DFT results

When Cu$_{2}$SiS$_{3}$ [Cmc2$_{1}$] (-2% uniaxial strain parallel to [100]) is calculated with B3LYP, the average volume per atom is 18.6 Å3/atom.
We ran HISS+SOC on In6P2AsSb3 [P3m1] and found that its average volume per atom is 30.0 Å3/atom.